With r2SCAN meta-GGA, we obtain for Li2PtH3 (Immm, orthorhombic) a phonon-limited resistivity at 300 K along the best direction of 4.63 μΩ cm, a ratio of the highest to the lowest resistivity by direction of 118.24, a phonon-limited resistivity at 77 K by Ziman's formula in r2SCAN of 1.01 μΩ cm, a rise of the phonon-limited resistivity with temperature at 300 K in r2SCAN of 0.523 % per K, a Drude lifetime of the electrons at 300 K in r2SCAN of 17.3 fs and a plasma energy in r2SCAN of 5.82 eV.

Calculations on La3MgTa5O18 (P321, trigonal) with DFT (PBEsol) yield a largest longitudinal piezoelectric stress coefficient of 0.19 C/m², a hydrostatic piezoelectric coefficient of 0.0 pC/N, a largest coupling of a longitudinal thickness vibration of 0.1 %, a largest coupling of a shear thickness vibration of 0.6 %, a largest transverse coefficient e31,f of a clamped film of 0.57 C/m² and a largest harvesting figure e31,f²/ε of 1.5 GPa.